Ti$_2$Ta$_2$Ru$_5$Al (space group Amm2), ε_[001] = +2%, uniaxial by DFT (PBEsol) (remark: doubtful) => density of states within about 0.2 eV of the Fermi level 0.358 states/eV per atom
Ru$_9$Pt (space group P$\bar{6}$m2) by DFT (PBE) => density of states within about 0.2 eV of the Fermi level 0.862 states/eV per atom
Nb3Au (space group Pm-3n), -1% uniaxial strain along [111] by DFT (PBEsol) (remark: doubtful: the average over energy may be far from the value at the Fermi level itself, and can even change the other way) => density of states within about 0.2 eV of the Fermi level 1.376 states/eV per atom
C15 HfNi$_2$ (space group Fd$\bar{3}$m) by DFT (PBEsol) => density of states within about 0.2 eV of the Fermi level 0.621 states/eV per atom